Computed values

GGA-PBEsol gives trigonal Cu2ScAlO4 (space group P-3m1) a G_Hill of 56.44 GPa, an E_VRH of 151.5 GPa, a stiffness matrix element C11 of 231.2 GPa, a stiffness matrix element C12 of 79.62 GPa and a stiffness matrix element C13 of 108.2 GPa.